First-principles data

According to r²SCAN+U+rVV10, NiPbNa2Cl6 in R3 has a total magnetic moment per atom of 0.00 Bohr magnetons per atom.